{"compound": "tetragonal MnZrO4", "space_group": "I41md, tetragonal", "method": "r2SCAN", "formation energy [eV per atom]": -2.76}
{"compound": "cubic Zr3FeCo8Al4", "space_group": "Pm-3m, cubic", "method": "r2SCAN", "formation energy [eV per atom]": -0.44}
{"compound": "orthorhombic Cu2Zn2O3", "space_group": "Pca21, orthorhombic", "method": "r2SCAN", "formation energy [eV per atom]": -1.11}
{"compound": "LaCoInO5", "space_group": "R3", "method": "r2SCAN+U", "formation energy [eV per atom]": -2.12}
{"compound": "tetragonal Mg2SiTe4", "space_group": "P-42c, tetragonal", "method": "r2SCAN+rVV10", "formation energy [eV per atom]": -0.51}
{"compound": "cubic perovskite TlMnCl3", "space_group": "Pm-3m", "method": "r2SCAN+U+rVV10", "formation energy [eV per atom]": -1.47}
{"compound": "Sn2WO7", "space_group": "P21/c", "method": "r2SCAN+rVV10", "formation energy [eV per atom]": -2.04}
{"compound": "tetragonal MnZn2", "space_group": "I4/mmm, tetragonal", "method": "r2SCAN", "formation energy [eV per atom]": -0.08}
{"compound": "triclinic CuCoInO4", "space_group": "P-1, triclinic", "method": "r2SCAN+U", "formation energy [eV per atom]": -1.26}
{"compound": "orthorhombic CsK2LiGe3Si", "space_group": "Pnma, orthorhombic", "method": "r2SCAN", "formation energy [eV per atom]": -0.29}
{"compound": "triclinic Sc2SnSiSe6", "space_group": "P-1, triclinic", "method": "r2SCAN+rVV10", "formation energy [eV per atom]": -1.22}
{"compound": "LuMoO4F", "space_group": "P21/c", "method": "HSE06", "formation energy [eV per atom]": -2.85}
{"compound": "Ni2InSb3", "space_group": "P-6m2", "method": "r2SCAN+rVV10", "formation energy [eV per atom]": -0.01}
{"compound": "CoAlCrBSe6", "space_group": "P3", "method": "r2SCAN+rVV10", "formation energy [eV per atom]": -0.56}
{"compound": "monoclinic Ni5O4(AsO4)2", "space_group": "C2, monoclinic", "method": "r2SCAN+U", "formation energy [eV per atom]": -1.14}
{"compound": "hexagonal Pr2Cd3Sb4", "space_group": "P63mc, hexagonal", "method": "r2SCAN+rVV10", "formation energy [eV per atom]": -0.66}
{"compound": "orthorhombic Te2S", "space_group": "Fdd2, orthorhombic", "method": "r2SCAN+rVV10", "formation energy [eV per atom]": 0.11}
{"compound": "orthorhombic Ti2CuSn", "space_group": "Pmmn, orthorhombic", "method": "r2SCAN", "formation energy [eV per atom]": -0.26}
{"compound": "monoclinic FeF3", "space_group": "C2, monoclinic", "method": "r2SCAN+U", "formation energy [eV per atom]": -2.56, "observed": "FeF3 (trigonal, R-3c): formation enthalpy = -1042 kJ/mol"}
{"compound": "monoclinic Fe4Nb18O51", "space_group": "C2/m, monoclinic", "method": "r2SCAN", "formation energy [eV per atom]": -2.67}
{"compound": "orthorhombic CaMgGe2", "space_group": "Cmcm, orthorhombic", "method": "r2SCAN", "formation energy [eV per atom]": -0.46}
{"compound": "CaCr2Bi2", "space_group": "I4/mmm", "method": "r2SCAN", "formation energy [eV per atom]": -0.15}
{"compound": "Ti2TaVN6", "space_group": "C2/m", "method": "r2SCAN", "formation energy [eV per atom]": -1.32}
{"compound": "orthorhombic ordered Sc0.75Ga0.25N", "space_group": "Pmn21, orthorhombic", "method": "r2SCAN", "formation energy [eV per atom]": -1.66}
{"compound": "rhombohedral Ti2W13Fe", "space_group": "R-3m, rhombohedral", "method": "r2SCAN", "formation energy [eV per atom]": 0.00}
{"compound": "hexagonal Li3LaAs2", "space_group": "P63mc, hexagonal", "method": "r2SCANh", "formation energy [eV per atom]": -1.18}
{"compound": "Ta4H3", "space_group": "I-43d", "method": "r2SCAN", "formation energy [eV per atom]": -0.20}
{"compound": "SrLa2Te4", "space_group": "I-42d", "method": "r2SCAN", "formation energy [eV per atom]": -1.92}
{"compound": "monoclinic Mn3Pd2Zn", "space_group": "C2/m, monoclinic", "method": "r2SCAN", "formation energy [eV per atom]": -0.36}
{"compound": "CaHg3As6O18Br2", "space_group": "P1", "method": "r2SCAN+rVV10", "formation energy [eV per atom]": -1.36}
{"compound": "monoclinic InThMo2N5", "space_group": "P21/m, monoclinic", "method": "r2SCAN+rVV10", "formation energy [eV per atom]": -0.82}
{"compound": "tetragonal HfPd6Ga", "space_group": "P4/mmm, tetragonal", "method": "r2SCAN", "formation energy [eV per atom]": -0.69}